Simulation summary

Task: estimate the LDA result for tetragonal Ti2Ta3Mo4 [I4/mmm, #139].
Answer: ρ_calc 12.05 g/cm³, energy relative to competing phases 53 meV atom⁻¹ and Fermi-level density of states 1.22 per eV per atom

Task: estimate the r2SCAN+U result for the (201) facet of Ni2CrO2(BO3) ludwigite.
Answer: surface energy 1.37 J m-2

Q: What does r2SCAN+rVV10 give for tetragonal ordered GeTe0.8Se0.2 [I4/mmm, #139]?
A: The ρ_calc is 6.24 g/cm³, the energy relative to competing phases is 70 meV atom⁻¹ and the cohesive energy of the solid is 3.34 eV atom⁻¹.

Q: What does r2SCAN+rVV10 give for the (211) surface of Ga2SbAs [I-42d]?
A: The surface energy is 0.82 J m-2.